First-principles data

formula  space group  theory  result
SnGeBi4Te8  Cm  PET-OMAD-S+D3(BJ) (machine-learned potential)  shear modulus (Hill average) 21.31 GPa; Young's modulus (Hill average) 54.95 GPa; Poisson's ratio (Hill average) 0.289
GaAlAsBi  R3m  PET-OMat-S (machine-learned potential)  shear modulus (Hill average) 25.51 GPa; Young's modulus (Hill average) 64.32 GPa; elastic constant C11 79.68 GPa; elastic constant C12 27.05 GPa; elastic constant C13 24.54 GPa; elastic constant C33 91.52 GPa